compound	symmetry	case	functional	theoretical band gap [eV]	measured
Cu2O	Pn-3m	-	HSE06+D3(BJ)	1.96	band gap 2.2 eV (direct)
Ga4TeSe2S	P3m1	-1.5% biaxial strain in the (0001) plane	hybrid DFT (HSE06)	1.27	-